First-principles data

Calculations on bis(cyclopentadienyl)ruthenium adsorbed on amorphous Al2O3 with 7.2 F per nm² (1.11 nm² cell, gas at 10 Pa) with transition-state theory on ωB97M-V//r²SCAN+rVV10 (remark: not checked against measurements; one patch of a glass that a learned potential made; the slab has a lower form) yield a log10 θ_eq of the intact molecule at 250 °C, neglecting reactions of -3.4.

Calculations on the reaction [C3H5O]* + Ru(tmm)(CO)3 → [C3H5O]Ru(tmm)(CO)2* + CO (Ru(tmm)(CO)3 = tricarbonyl(trimethylenemethane)ruthenium) at a full inhibitor layer of acetone (bound by acetone → C3H5O* + ½ H2; 3.4 per nm²) on pristine (100) surface of TiN (1.78 nm² periodic slab model) with optB88-vdW//r²SCAN+rVV10 (remark: not checked against measurements) yield a reaction energy to the fully separated products, referenced to the separated reactants of 1.41 eV.

Calculations on the reaction [C5H7O2]* + WF6 → F* + [C5H7O2]WF5* at a full inhibitor layer of acetylacetone (enol) (bound by Hacac → C5H7O2* + ½ H2; 2.7 per nm²) on W(110) (clean surface) (1.48 nm² periodic slab model) with rev-vdW-DF2//r²SCAN+rVV10 (remark: not checked against measurements) yield an E_TS − E(separated reactants) of 1.02 eV and a reaction energy from the separated reactants to the adsorbed products of 0.03 eV.

With transition-state theory on r²SCAN+rVV10, we obtain for the reaction Ru(tmm)(CO)3 → Ru(tmm)(CO)2* + CO (Ru(tmm)(CO)3 = tricarbonyl(trimethylenemethane)ruthenium) on amorphous MoO3 with an OH density of 4.1 nm⁻², as a model of native Mo oxide (at a gas pressure of 10 Pa, in a 1.46 nm² simulation cell) (remark: this method missed its lab check on sticking probabilities; an approximate top, which may be no true saddle; its electronic state is in doubt; one patch of a glass that a learned potential made) a log10(A / s⁻¹) for the reaction from the adsorbed state at 250 °C of 13.8 and a log k (base 10, k in s⁻¹) for the surface reaction from the adsorbed state at 250 °C of -1.1.

Calculations on the reaction [C6H6N]* + HfCpCl3 → Cl* + [C6H6N]Hf(C5H5)Cl2 (HfCpCl3 = trichloro(cyclopentadienyl)hafnium) at a full inhibitor layer of aniline (bound by aniline + OH* → C6H6N* + H2O; 4.2 per nm²), less one molecule per cell, on amorphous HfO2 with 6.7 OH/nm² (1.19 nm² periodic slab model) with HSE06-D3(BJ)//r²SCAN+rVV10 (remark: not checked against measurements; one patch of a glass that a learned potential made) yield a reaction energy to the fully separated products, referenced to the separated reactants of 0.29 eV.

With optB88-vdW//r²SCAN+rVV10, we obtain for bis(acetylacetonato)dicarbonylruthenium adsorbed on a full inhibitor layer of acetylacetone (enol) (bound by Hacac → C5H7O2* + ½ H2; 2.5 per nm²), less one molecule per cell, on Ru(0001) (clean surface) (1.57 nm² periodic slab model) (remark: not checked against measurements) a molecular adsorption energy (negative if bound) of -1.43 eV.

Calculations on the reaction Ru(EtCp)* + H2 → RuH(EtCp)* + H* (with that H on an atom that held the fragment) on O-Ru(EtCp)*-modified a-SiO2 (4.1 OH per square nanometre), the chemisorbed product of O-H* + Ru(EtCp)(NC4H4) → O-Ru(EtCp)* + pyrrole (at a gas pressure of 10 Pa, in a 1.45 nm² simulation cell) with transition-state theory on rev-vdW-DF2//r²SCAN+rVV10 (remark: not checked against measurements; no saddle was found; one patch of a glass that a learned potential made; the precursor's own reaction is doubtful; the product can fall back, so it assumes a further step that takes 1 s; the slab has a lower form) yield a common logarithm of the net per-site reaction rate in s⁻¹ at 150 °C, competition from other reactions ignored of -17.9, a common logarithm of the net per-site reaction rate in s⁻¹ at 250 °C, competition from other reactions ignored of -16.5, a common logarithm of the net per-site reaction rate in s⁻¹ at 350 °C, competition from other reactions ignored of -15.6 and a common logarithm of the net per-site reaction rate in s⁻¹ at 450 °C, competition from other reactions ignored of -14.9.

Calculations on bis(acetylacetonato)dicarbonylruthenium adsorbed on hydroxylated m-ZrO2(-111), bridging OH coverage 4.5 nm⁻² (1.33 nm² periodic slab model) with HSE06-D3(BJ)//r²SCAN+rVV10 (remark: not checked against measurements; crowded by its periodic images; includes a rearrangement of the surface; the adsorbed molecule has a nearly broken bond) yield a molecular adsorption energy (negative if bound) of -2.32 eV.

With transition-state theory on rev-vdW-DF2//r²SCAN+rVV10, we obtain for the reaction Ru(EtCp)(NC4H4) → Ru(EtCp)* + NC4H4* (Ru(EtCp)(NC4H4) = (ethylcyclopentadienyl)(pyrrolyl)ruthenium) at a full inhibitor layer of aniline (bound by aniline → C6H6N* + ½ H2; 5.4 per nm²), less one molecule per cell, on Cu(111) (clean surface) (at a gas pressure of 10 Pa, in a 1.48 nm² simulation cell) (remark: not checked against measurements; a higher saddle may lie on the way; a surface atom is drawn up, over an unknown barrier; from a constrained structure, not a true saddle; with estimated vibrations) a log k (base 10, k in s⁻¹) for the surface reaction from the adsorbed state at 250 °C of -14.6.

Calculations on the reaction MoOCl4 → MoOCl3* + Cl* (opening one of the surface's Si-Ge bonds) on Si0.5Ge0.5(100) surface in which each Si–Ge dimer has OH on Si and H on Ge, with the OH alternating between the two sides of the row (at a gas pressure of 10 Pa, in a 1.22 nm² simulation cell) with transition-state theory on rev-vdW-DF2//r²SCAN+rVV10 (remark: this method missed its lab check on sticking probabilities; a lower path may exist; an electron probably moves on adsorption; one random arrangement of the alloy; the product can fall back, so it assumes a further step that takes 1 s; the saddle covers only part of the step; the saddle may be that of another motion; with estimated vibrations) yield a common logarithm of the net per-site reaction rate in s⁻¹ at 150 °C, competition from other reactions ignored of -4.3, a common logarithm of the net per-site reaction rate in s⁻¹ at 250 °C, competition from other reactions ignored of -2.6, a common logarithm of the net per-site reaction rate in s⁻¹ at 350 °C, competition from other reactions ignored of -3.1 and a common logarithm of the net per-site reaction rate in s⁻¹ at 450 °C, competition from other reactions ignored of -4.5.

With r²SCAN+rVV10, we obtain for the reaction hexyne → C6H10* (in which its C bonds to the surface's O; hexyne = 3-hexyne) on amorphous RuO2 film on Ru(0001) bearing 3.8 OH/nm² (model of the native oxide on Ru) (1.57 nm² periodic slab model) (remark: not checked against measurements; one patch of a glass that a learned potential made) an E(adsorbed products) − E(separated reactants), with the surface annealed of -3.35 eV.

With optB88-vdW//r²SCAN+rVV10, we obtain for the reaction Ru(dmbd)(CO)3 → Ru(dmbd)(CO)2* + CO* (Ru(dmbd)(CO)3 = tricarbonyl(2,3-dimethylbutadiene)ruthenium) on pristine (100) surface of TiC (1.21 nm² periodic slab model) (remark: r2SCAN+rVV10 missed its lab check on barriers) a reaction barrier from the adsorbed state of 0.92 eV and an E_TS − E(separated reactants) of -0.90 eV.